Mg3Sc (space group Pm-3m) by GGA-PBEsol => volume 22.5 Å³/atom